DFT results

r²SCAN gives Al2GaAs3 (P3m1) a shear modulus of 46 GPa and a Young's modulus of 114 GPa.
r2SCAN+U predicts that columbite Nb2NiO6 (remark: the magnetic order is undecided) has a net magnetic moment of 0.2 μB per atom.
HSE06 predicts that SrLaMgTaO6 (Pc) has a formation energy of -3.2 eV per atom.
PBEsol gives BaNa2O (I4/mmm) a resistivity at 300 K of a square wire 8 nm wide of 24.8 μΩ cm.
r2SCAN+U predicts that MoMgO4 (I4132) (temperature: 500) has a share of the heat-carrying phonons' scattering that is by four-phonon collisions at 500 K by the Boltzmann equation in r2SCAN+U of 9.8 %.
r²SCAN gives WAl2N4 (I-42d) a mean linear thermal expansion at 300 K in the full quasi-harmonic approximation by r2SCAN of 1.6 10⁻⁶/K and a share of the positive part of the expansion at 300 K that modes with a negative Grüneisen parameter cancel, by r2SCAN of 27 %.
r²SCAN predicts that the (10-10) surface of epsilon-NbN (P63/mmc) has a surface energy of 1.9 J/m².
DD-r2SCANH with spin-orbit coupling gives Pb4Hf3TiO12 (Pc) a calculated band gap of 3.9 eV.